{"compound": "KScMg2F8", "space_group": "Cm", "method": "PBE", "average Mg-site bond length (5 nearest neighbors) [Å]": 1.982}